DFT results

bismuth tellurochloride (#186), two-dimensional structure, 2-layer | DFT-PBEsol (remark: doubtful) | E_vac − E_CBM 4.15 eV